Calculated properties

1. VRh2Ga (I4/mmm): LDA total magnetic moment per atom 0.00 μB per atom
2. IrCo2Ga(110) slab (F-43m), d_slab = 8.2 Å: r2SCAN total magnetic moment per atom 1.04 μB per atom
3. FeCuSb2O6 (R3): HSE06 (remark: doubtful: a reported test of magnetic order or of stability may not show what is said of it) total magnetic moment per atom 0.50 μB per atom
4. NdCuSi (P63/mmc): LDA (VWN) total magnetic moment per atom 1.06 μB per atom
5. Y3Fe2B2N3 (I4/mmm), (100) surface, 6.8 Å film: vdW-DF2 total magnetic moment per atom 0.27 μB per atom
6. MoBr2Cl2 (C2/m): rVV10 total magnetic moment per atom 0.20 μB per atom
7. GdB2, film with its surfaces parallel to the (11-20) planes, around 8 Å in thickness: r2SCAN total magnetic moment per atom 2.46 μB per atom
8. Ti3Co2Cu, film with its surfaces parallel to the (110) planes, around 8 Å in thickness: LDA total magnetic moment per atom 0.00 μB per atom
9. Fe7Ir(100) slab (I4/mmm), d_slab = 4.0 Å: HSE06 total magnetic moment per atom 2.81 μB per atom
10. CoPt3(100) slab (I4/mmm), d_slab = 7.6 Å: HSE06 total magnetic moment per atom 0.81 μB per atom
11. LiFeSn2O6 (C2/c): HSE06 (remark: not the ground state) total magnetic moment per atom 0.50 μB per atom
12. Cu3O2F2 (P21/c), (010) surface, 12.0 Å film: r2SCAN+D3(BJ)-ATM total magnetic moment per atom 0.43 μB per atom
13. Mn2Ga2Ge(10-10) slab (P-3m1), d_slab = 3.5 Å: HSE06 total magnetic moment per atom 1.48 μB per atom
14. Co2PdNi4(11-20) slab (R-3m), d_slab = 6.3 Å: r2SCAN+rVV10 total magnetic moment per atom 1.06 μB per atom
15. Mn7P4 (P-6m2): BEEF-vdW total magnetic moment per atom 1.41 μB per atom
16. Nb2Fe(100) slab (I4/mmm), d_slab = 6.2 Å: HSE06 total magnetic moment per atom 0.78 μB per atom
17. MnRh5In4(110) slab (P4/mmm), d_slab = 8.9 Å: r2SCAN total magnetic moment per atom 0.48 μB per atom
18. Cr6Rh5Pt (Immm), (001) surface, 5.6 Å film: LDA (remark: doubtful: the cells may be in different spin or electronic states, so their differences needn't come from the stated change) total magnetic moment per atom 0.55 μB per atom
19. TiMn2O6 (P-31m), (10-10) surface, 8.3 Å film: HSE06 (remark: not the ground state) total magnetic moment per atom 0.67 μB per atom
20. Sr2FeAuO6(11-20) slab (R-3), d_slab = 5.6 Å: HSEsol (remark: not the ground state) total magnetic moment per atom 0.30 μB per atom
21. RbGdTe4(100) slab (P4/nbm), d_slab = 6.8 Å: r2SCAN total magnetic moment per atom 1.17 μB per atom
22. RuCo2Ni2Al5 (Cm): PBEsol (remark: doubtful: it relaxed to a cell whose proportions differ from the given one's by over 8%) total magnetic moment per atom 0.13 μB per atom
23. TiPd2Sn, film with its surfaces parallel to the (110) planes, approx. thickness 9 Å, Fe instead of the outermost Pd: MVS (remark: doubtful) total magnetic moment per atom 0.36 μB per atom
24. Ti2Fe3Pt4 (C2/m): r2SCAN total magnetic moment per atom 0.95 μB per atom
25. Fe6Co5Ni, film with its surfaces parallel to the (10-10) planes, film thickness ~10 Å, {211}-oriented with respect to the parent cubic axes, Pt in place of the outermost Fe: r2SCAN total magnetic moment per atom 2.05 μB per atom
26. CdMn2Br6 (P-31m), 2D form, layer count 1: HSE06 total magnetic moment per atom 1.11 μB per atom
27. Ni5Ge(100) slab (C2/m), d_slab = 7.4 Å: HISS (remark: doubtful: the run may have ended in a false, metastable or unconverged electronic or spin state) total magnetic moment per atom 0.65 μB per atom
28. MnNiSn (F-43m), (110) surface, 10.2 Å film: LDA total magnetic moment per atom 1.31 μB per atom
29. Fe8Si(110) slab (I4/mmm), d_slab = 10.3 Å: r2SCAN total magnetic moment per atom 2.32 μB per atom
30. MnAsSe4 (C2/m), 2D form, 2 ML: HSE06 total magnetic moment per atom 0.39 μB per atom
31. Co8Au(001) slab (I4/mmm), d_slab = 5.3 Å: PBEsol total magnetic moment per atom 1.58 μB per atom
32. CoPt2O6(11-20) slab (P-31m), d_slab = 10.2 Å: HISS total magnetic moment per atom 0.44 μB per atom